We ran r²SCAN on lanthanum rhenium oxide (La3Re2O10) (C2/m) and found that its K0 is 133 GPa.
When C10H10CuN6O6 (P-1) is calculated with r2SCAN+rVV10, the K0 is 20 GPa.